Calculated properties

hydroxylated wurtzite ZnO(0001) with a bridging OH density of 5.6 × 10¹⁴ cm⁻², O atom (bonded to C; 4.7 Å above the adsorbate-free surface's top heavy atom) of intact adsorbed Mo(CO)6, surface coverage 0.92 nm⁻² by r²SCAN ΔSCF on r²SCAN+rVV10 geometries (remark: its lab check passed, but had no case like this; the slab has an unscreened polarization field; a bond of the surface opens) → relaxation contribution to the O 1s chemical shift with respect to the substrate peak 0.70 eV
HfO2/SiO2 on Si(110), O atom (bonded to 3 Hf at 1.97 to 2.66 Å; 2.8 Å from the defect's centre; 2.5 Å into the amorphous HfO2 from the SiO2/HfO2 interface nearest the channel's upper face) at an O vacancy (charge 0; 2.9 Å into the amorphous HfO2 from the SiO2/HfO2 interface nearest the channel's upper face) in a stack by PBEsol ΔSCF on HSE06 geometries (remark: atoms' shifts narrowly missed their lab check; one small model of the interface) → final-state component of the O 1s CLS vs. the same atom in the defect-free cell -0.14 eV